First-principles data

## SrMgCu2H6 [C2/c]
r2SCAN shifted to the HSE06 gap results
n_∞: 2.32
high-frequency dielectric constant: 5.36
refractive index at 589 nm: 2.51
Δn (long-wavelength limit): 0.143
birefringence Δn at 589 nm: 0.250
energy at which direct absorption first reaches 1 per micrometre: 2.44 eV

## Fr3Sb2Br9 [P-3m1]
r2SCAN+rVV10 shifted to the HSE06 gap results
n_∞: 2.19
high-frequency dielectric constant: 4.79
refractive index at 589 nm: 2.43
Δn (long-wavelength limit): 0.005
birefringence Δn at 589 nm: 0.010
energy at which direct absorption first reaches 1 per micrometre: 2.47 eV

## C4H6ClLiN2 [Pca2_1]
r2SCAN+rVV10 shifted to the HSE06 gap results
n_∞: 1.56
high-frequency dielectric constant: 2.43
refractive index at 589 nm: 1.58
Δn (long-wavelength limit): 0.186
birefringence Δn at 589 nm: 0.198
Abbe value: 47

## CsRb4H5 [Immm]
r2SCAN+rVV10 shifted to the HSE06 gap results
n_∞: 1.64
high-frequency dielectric constant: 2.67
refractive index at 589 nm: 1.69
Δn (long-wavelength limit): 0.001
birefringence Δn at 589 nm: 0.001
Abbe value: 16

## Cs2RbCaF5 [Immm]
r2SCAN shifted to the HSE06 gap results
n_∞: 1.48
high-frequency dielectric constant: 2.18
refractive index at 589 nm: 1.48
Δn (long-wavelength limit): 0.007
birefringence Δn at 589 nm: 0.008
Abbe value: 82

## PbPaCl6 [P-31c]
r2SCAN+rVV10 shifted to the HSE06 gap results
n_∞: 1.83
high-frequency dielectric constant: 3.36
refractive index at 589 nm: 1.87
Δn (long-wavelength limit): 0.002
birefringence Δn at 589 nm: 0.003
Abbe value: 35

## C12H15Cl3 [P-1]
r2SCAN+rVV10 shifted to the HSE06 gap results
n_∞: 1.78
high-frequency dielectric constant: 3.15
refractive index at 589 nm: 1.82
Δn (long-wavelength limit): 0.168
birefringence Δn at 589 nm: 0.201
Abbe value: 24

## SrZnBiH [P3m1]
r2SCAN shifted to the HSE06 gap+SOC results
n_∞: 3.51
high-frequency dielectric constant: 12.3
refractive index at 589 nm: 3.85
Δn (long-wavelength limit): 0.786
birefringence Δn at 589 nm: 0.613
energy at which direct absorption first reaches 1 per micrometre: 0.57 eV

## Cs2RbBr3 [Immm]
r2SCAN+rVV10 shifted to the HSE06 gap results
n_∞: 1.61
high-frequency dielectric constant: 2.61
refractive index at 589 nm: 1.64
Δn (long-wavelength limit): 0.001
birefringence Δn at 589 nm: 0.001
Abbe value: 38

## RbGdCdTe3 [Cmcm]
r2SCAN+rVV10 shifted to the HSE06 gap results
n_∞: 2.55
high-frequency dielectric constant: 6.50
refractive index at 589 nm: 2.84
Δn (long-wavelength limit): 0.143
birefringence Δn at 589 nm: 0.237
energy at which direct absorption first reaches 1 per micrometre: 2.47 eV

## MnGeO4 [I4_1md]
r2SCAN+U shifted to the HSE06 gap results
n_∞: 2.38
high-frequency dielectric constant: 5.67
refractive index at 589 nm: 2.51
Δn (long-wavelength limit): 0.160
birefringence Δn at 589 nm: 0.169
energy at which direct absorption first reaches 1 per micrometre: 3.23 eV

## Rb2WBr4F2 [C2/m]
r2SCAN+U+rVV10 shifted to the HSE06 gap results
n_∞: 1.88
high-frequency dielectric constant: 3.54
refractive index at 589 nm: 1.95
Δn (long-wavelength limit): 0.213
birefringence Δn at 589 nm: 0.274
energy at which direct absorption first reaches 1 per micrometre: 2.68 eV

## Ba5Ru2O10 [P63/mmc]
r2SCAN shifted to the HSE06 gap results
n_∞: 2.24
high-frequency dielectric constant: 5.00
refractive index at 589 nm: 2.41
Δn (long-wavelength limit): 0.138
birefringence Δn at 589 nm: 0.224
energy at which direct absorption first reaches 1 per micrometre: 2.49 eV

## MgMnV2O6 [C2/c]
r2SCAN+U shifted to the HSE06 gap results
n_∞: 2.22
high-frequency dielectric constant: 4.92
refractive index at 589 nm: 2.47
Δn (long-wavelength limit): 0.268
birefringence Δn at 589 nm: 0.407
energy at which direct absorption first reaches 1 per micrometre: 2.31 eV

## Cs3SbBr2F6 [C2/m]
r2SCAN shifted to the HSE06 gap results
n_∞: 1.47
high-frequency dielectric constant: 2.15
refractive index at 589 nm: 1.48
Δn (long-wavelength limit): 0.021
birefringence Δn at 589 nm: 0.023
Abbe value: 45

## K2NaP [P63/mmc]
r2SCAN+rVV10 shifted to the HSE06 gap results
n_∞: 2.44
high-frequency dielectric constant: 5.93
refractive index at 589 nm: 2.92
Δn (long-wavelength limit): 0.007
birefringence Δn at 589 nm: 0.085
energy at which direct absorption first reaches 1 per micrometre: 1.24 eV

## Bi2Se2S [Pnma]
r2SCAN+rVV10 shifted to the HSE06 gap results
n_∞: 3.76
high-frequency dielectric constant: 14.2
refractive index at 589 nm: 5.13
Δn (long-wavelength limit): 0.323
birefringence Δn at 589 nm: 0.602
energy at which direct absorption first reaches 1 per micrometre: 1.76 eV

## CaPbMgO4 [Imma]
r2SCAN shifted to the HSE06 gap results
n_∞: 1.96
high-frequency dielectric constant: 3.83
refractive index at 589 nm: 2.03
Δn (long-wavelength limit): 0.120
birefringence Δn at 589 nm: 0.137
energy at which direct absorption first reaches 1 per micrometre: 3.16 eV

## PbOsCl6 [C2/c]
r2SCAN+rVV10 shifted to the HSE06 gap results
n_∞: 2.26
high-frequency dielectric constant: 5.13
refractive index at 589 nm: 2.28
Δn (long-wavelength limit): 0.105
birefringence Δn at 589 nm: 0.549
energy at which direct absorption first reaches 1 per micrometre: 1.71 eV

## KCuHgF6 [P312]
r2SCAN shifted to the HSE06 gap results
n_∞: 1.57
high-frequency dielectric constant: 2.47
refractive index at 589 nm: 1.61
Δn (long-wavelength limit): 0.073
birefringence Δn at 589 nm: 0.091
Abbe value: 19

## RaPbZrTiO6 [P4mm]
r2SCAN shifted to the HSE06 gap results
n_∞: 2.20
high-frequency dielectric constant: 4.85
refractive index at 589 nm: 2.26
Δn (long-wavelength limit): 0.004
birefringence Δn at 589 nm: 0.010
Abbe value: 27

## Mg2(AsO4)F [Cc]
r2SCAN shifted to the HSE06 gap results
n_∞: 1.62
high-frequency dielectric constant: 2.63
refractive index at 589 nm: 1.64
Δn (long-wavelength limit): 0.018
birefringence Δn at 589 nm: 0.018
Abbe value: 64

## C20H20CdN2O8 [P-1]
r2SCAN+rVV10 shifted to the HSE06 gap results
n_∞: 1.77
high-frequency dielectric constant: 3.13
refractive index at 589 nm: 1.82
Δn (long-wavelength limit): 0.256
birefringence Δn at 589 nm: 0.296
energy at which direct absorption first reaches 1 per micrometre: 3.71 eV

## SrSnVO5 [C2/c]
r2SCAN+U shifted to the HSE06 gap results
n_∞: 1.92
high-frequency dielectric constant: 3.69
refractive index at 589 nm: 1.97
Δn (long-wavelength limit): 0.099
birefringence Δn at 589 nm: 0.111
Abbe value: 19